Simulation summary

| Formula | Space group | Case | Functional | Remark | Result |
|---|---|---|---|---|---|
| AsF4 | P1 | at 1.5 GPa | GW (G₀W₀@r²SCAN) | - | calculated smallest direct gap 8.763 eV |
| orthorhombic perovskite BiInO3 | Pna2_1 | +1% biaxial strain in the (010) plane | DFT-PBEsol | without LO-TO splitting | top zone-centre optical mode 563 cm-1 |